| Formula | Functional | Remark | Reaction energy (each species adsorbed separately) [eV] |
|---|---|---|---|
| Rh(CH2CHCH2)(CH2CHCH)* → Rh(CH2CHCH2)* + CH2CHCH* on Rh(100) | r2SCAN+rVV10//rev-vdW-DF2 | this method puts whole depositions too far uphill | -0.03 |
| Ir(CH2CHCHCH2)* → Ir(CH2CHCHCH)* + H* on Ir(100) | rev-vdW-DF2 | this method puts whole depositions too far uphill | -0.11 |